Simulation summary

## Pb4 S3 Se1 [#166], at 1.5 gigapascals
PW91 results
calculated band gap: 0.49 eV

## SnGeTe2 [Pmn21]
optB88-vdW results
calculated band gap: 0.24 eV

## beta-SnSe
rev-vdW-DF2 results
calculated band gap: 0.23 eV
observed: SnSe (Pnma): band gap = 0.92 eV (single crystal, grown by chemical vapour transport)

## luzonite AlGa$_3$As$_4$
GW (G0W0 from PBE) results
calculated band gap: 1.59 eV
observed: Ga0.75Al0.25As (alloy, F-43m): band gap = 1.81 eV (film, 300 K, direct, reflectivity)

## F1 H2 Y1 [#123], at 6 gigapascals
HSE06@PBE results
calculated band gap: 3.42 eV

## BaScInSi2 [Cmmm], +2.4% biaxial strain in the (001) plane
DFT-LDA results
calculated band gap: 0.00 eV

## Hf1 N5 Ti2 Zr2 [#166]
GGA-PBE results
calculated band gap: 0.00 eV

## Cr1 Se8 Ta3, two-dimensional crystal
HSE results
calculated band gap: 0.00 eV